Within ωB97M-V/SMD//B3LYP-D4 with no outer waters, [Mg(C3H3O4)(H2O)4]+ in aqueous media (octahedral, singlet, ligand bound by 2 carboxyl O, protonated at carboxyl O; ligand, in any protonation state: malonate) is found to have an intrinsic atomic orbital charge on Mg of 1.65 e, an intrinsic atomic orbital charge on the malonate ligand of -0.87 e, a mean intrinsic atomic orbital charge per water ligand of 0.05 e and an intrinsic atomic orbital charge on the most positive H of 0.438 e.